Calculated properties

RuAl (CsCl prototype), Σ5 (310)[001] symmetric tilt GB, Ni on Ru site, solute on the roomiest Ru site, 0.84 nm² of boundary per solute atom by DFT (r2SCAN) (remark: not checked against measurements) → segregation energy from a substitutional site in bulk RuAl (negative if bound) 0.46 eV